| Crystal | System | Functional | Remark | ΔE‡ relative to the separated reactants [eV] | Activation energy Ea referenced to the adsorbed state [eV] | Shift of the transition-state energy by the inhibitor, inhibited less uninhibited surface, each at its best site [eV] | Reaction energy before product desorption, relative to the separated reactants [eV] | ΔE_rxn (separated reactants → separated products) [eV] |
|---|---|---|---|---|---|---|---|---|
| methylated a-SiO2 representing SiOCH, with surface densities of 2.8 nm⁻² for Si-CH3 and 1.4 nm⁻² for OH | reaction O-H* + Ta(NMe2)5 → O-Ta(NMe2)4* + HNMe2 (Ta(NMe2)5 = pentakis(dimethylamido)tantalum) at a full inhibitor layer of (dimethylamino)trimethylsilane (bound by SiMe3(NMe2) + H* → SiC3H9* + C2H7N; 0.7 per nm²), supercell area of 1.45 nm² | HSE06-D3(BJ)//r²SCAN+rVV10 | not checked against measurements; one patch of a glass that a learned potential made; the slab may have a lower form | 0.11 | 1.01 | 1.08 | -1.07 | -0.73 |